Compound; Space group; Case; Theory; Remark; Result
ordered In0.875Ga0.125Se; -; sheet; r2SCAN+D3(BJ)-ATM; doubtful; E_vac − E_VBM 6.16 eV
Ba2AuCu; #38; -; r2SCAN; -; "DOS near EF (about ±0.2 eV) 0.718 states/eV per atom; average Fermi velocity 4.315 10⁵ m/s"